Calculated properties

AgCdSb3 in I4mm, sheet, 1 layer / rVV10 / formation energy: 0.3 eV/atom
HfGe2Si3N8 in Cm, monoclinic / PBEsol (remark: doubtful: it includes the strain energy of another functional's geometry) / formation energy: -0.8 eV/atom